Computed values

Calculations on the (10-10) surface plane of Al6SbP2As3 (No. 157) (12.0 Å film) with PBEsol yield an average nearest-neighbor distance of 2.398 Å, a vertical distance between the film's topmost and bottommost nuclei of 10.58 Å and a closest atom–atom distance of 2.296 Å. Calculations on the (11-20) surface plane of VWCN (No. 160) (4.5 Å film) with PBEsol yield an average nearest-neighbor distance of 1.994 Å, a vertical distance between the film's topmost and bottommost nuclei of 3.207 Å and a closest atom–atom distance of 1.907 Å. With PBEsol, we obtain for the (010) surface plane of PbCrO4 (No. 65) (6.7 Å film) an average nearest-neighbor distance of 1.947 Å, a vertical distance between the film's topmost and bottommost nuclei of 5.855 Å and a closest atom–atom distance of 1.827 Å. With PBEsol, we obtain for the (010) surface plane of WRuO4 (No. 65) (13.7 Å film) an average nearest-neighbor distance of 1.944 Å, a vertical distance between the film's topmost and bottommost nuclei of 13.00 Å and a closest atom–atom distance of 1.921 Å.